Simulation summary

Task: estimate the hybrid DFT (HSE06) result for the H–Mg complex (H_{i}–Mg_{Ti}) in rutile TiO2 (charge 0, spin 1/2, about C1 symmetry, nucleus: Mg with 6 O at 2.02 to 2.09 Å, part of the defect, 2.09 Å from the atom with the most spin) (remark: this charge is never the stable one; the isotropic part lacks core polarization).
Answer: isotropic ²⁵Mg hyperfine coupling a 2.08 MHz and axial ²⁵Mg hyperfine coupling b (A∥ = a + 2b) -0.27 MHz

Q: What does DD-PBE0 on HSE06 geometries give for Mg on Hf's site next to Si on Hf's site in HfO2 (Pca21) (charge -1, spin 1/2, about C1 symmetry, nucleus: Mg with 6 O at 2.03 to 2.40 Å, part of the defect, 2.84 Å from the atom with the most spin) (remark: this charge is never the stable one; the electron may be partly the host's own; the isotropic part lacks core polarization)?
A: The isotropic ²⁵Mg hyperfine coupling a is 0.54 MHz and the axial ²⁵Mg hyperfine coupling b (A∥ = a + 2b) is -0.16 MHz.

Task: estimate the PBEsol on HSE06 geometries result for the O–Mg complex (O_{C}–Mg_{C}) in C (Fd-3m) (charge +1, spin 3/2, about Cs symmetry, nucleus: Mg with 1 O at 1.72 Å and 10 C at 1.87 to 2.58 Å, part of the defect, 2.35 Å from the atom with the most spin) (remark: the ground state is unsure; the isotropic part lacks core polarization).
Answer: isotropic ²⁵Mg hyperfine coupling a 1.86 MHz and axial ²⁵Mg hyperfine coupling b (A∥ = a + 2b) 1.40 MHz

Q: What does hybrid DFT (HSE06) give for Mg on B's site in h-BN (P63/mmc) (at the measured lattice, charge +1, spin 1, about C3v symmetry, nucleus: Mg with 4 N at 1.99 to 2.11 Å, part of the defect, 1.99 Å from the atom with the most spin) (remark: the isotropic part lacks core polarization)?
A: The isotropic ²⁵Mg hyperfine coupling a is 7.75 MHz and the axial ²⁵Mg hyperfine coupling b (A∥ = a + 2b) is 0.15 MHz.

Q: What does DD-PBE0 on HSE06 geometries give for Mg-site Au in rocksalt MgO (charge 0, spin 1/2, about D4h symmetry, nucleus: Mg with 6 O at 1.93 to 2.13 Å, 4.3 Å from the atom with the most spin, mean of 2 alike) (remark: the isotropic part lacks core polarization)?
A: The isotropic ²⁵Mg hyperfine coupling a is 0.59 MHz and the axial ²⁵Mg hyperfine coupling b (A∥ = a + 2b) is 0.00 MHz.

Q: What does DD-PBE0 on HSE06 geometries give for the Mg–C complex (Mg_{Si}–C_{Si}) in 4H-SiC (4H polytype, charge 0, spin 1, on the hexagonal site of Si and the quasi-cubic site of Si, about C1 symmetry, nucleus: Mg with 4 C at 2.09 to 2.21 Å, part of the defect, 3.12 Å from the atom with the most spin) (remark: the ground state is unsure; the isotropic part lacks core polarization)?
A: The isotropic ²⁵Mg hyperfine coupling a is 4.10 MHz and the axial ²⁵Mg hyperfine coupling b (A∥ = a + 2b) is -1.42 MHz.

Q: What does r²SCAN on HSE06 geometries give for the S–Mg complex (S_{O}–Mg_{Si}) in alpha-quartz SiO2 (P3_221) (charge -1, spin 1/2, about C1 symmetry, nucleus: Mg with 3 O at 1.83 to 1.89 Å and 1 S at 2.53 Å, part of the defect, 2.53 Å from the atom with the most spin) (remark: the isotropic part lacks core polarization)?
A: The isotropic ²⁵Mg hyperfine coupling a is 1.38 MHz and the axial ²⁵Mg hyperfine coupling b (A∥ = a + 2b) is -0.09 MHz.

Task: estimate the hybrid DFT (HSE06) result for Mg on Al's site next to a vacancy of Al in theta-Al2O3 (C2/m) (charge -1, spin 3/2, on the Al site with 4 O at a mean 1.77 Å and the Al site with 6 O at a mean 1.93 Å, about Cs symmetry, nucleus: Mg with 6 O at 1.99 to 2.15 Å, part of the defect, 3.56 Å from the atom with the most spin) (remark: the ground state is unsure; the isotropic part lacks core polarization).
Answer: isotropic ²⁵Mg hyperfine coupling a 0.28 MHz and axial ²⁵Mg hyperfine coupling b (A∥ = a + 2b) -0.06 MHz

Q: What does DD-PBE0 on HSE06 geometries give for Mg on Ge's site in diamond-cubic Ge (Fd-3m) (at the measured lattice, charge -1, spin 1/2, about Cs symmetry, nucleus: Mg with 4 Ge at 2.51 to 2.57 Å, part of the defect, 2.57 Å from the atom with the most spin) (remark: not fully relaxed; probably depends on the cell's size; sensitive to the k-mesh; the isotropic part lacks core polarization)?
A: The isotropic ²⁵Mg hyperfine coupling a is 0.52 MHz and the axial ²⁵Mg hyperfine coupling b (A∥ = a + 2b) is -1.62 MHz.

Q: What does DD-PBE0 on HSE06 geometries give for the Mg–Li complex (Mg_{Zn}–Li_{Zn}) in ZnGaInO4 (P2/m) (Ga and Zn ordered in rows, charge +1, spin 1, about Cs symmetry, nucleus: Mg with 5 O at 1.97 to 2.17 Å, part of the defect, 4.11 Å from the atom with the most spin) (remark: the isotropic part lacks core polarization)?
A: The isotropic ²⁵Mg hyperfine coupling a is 0.09 MHz and the axial ²⁵Mg hyperfine coupling b (A∥ = a + 2b) is -0.05 MHz.

Q: What does DD-PBE0 on HSE06 geometries give for the Mg–Fe complex (Mg_{Ga}–Fe_{Ga}) in β-Ga2O3 (C2/m) (charge +1, spin 3/2, on the Ga site with 6 O at a mean 2.00 Å and the Ga site with 6 O at a mean 2.00 Å, about C1 symmetry, nucleus: Mg with 6 O at 1.97 to 2.20 Å, part of the defect, 3.08 Å from the atom with the most spin) (remark: the ground state is unsure; the isotropic part lacks core polarization)?
A: The isotropic ²⁵Mg hyperfine coupling a is -0.65 MHz and the axial ²⁵Mg hyperfine coupling b (A∥ = a + 2b) is -0.24 MHz.

Task: estimate the DD-PBE0 on HSE06 geometries result for the Ta–Mg complex (Ta_{Zr}–Mg_{Zr}) in m-ZrO2 (charge -2, spin 1/2, about C1 symmetry, nucleus: Mg with 6 O at 2.04 to 2.28 Å, part of the defect, 3.17 Å from the atom with the most spin) (remark: the isotropic part lacks core polarization).
Answer: isotropic ²⁵Mg hyperfine coupling a -1.13 MHz and axial ²⁵Mg hyperfine coupling b (A∥ = a + 2b) -0.13 MHz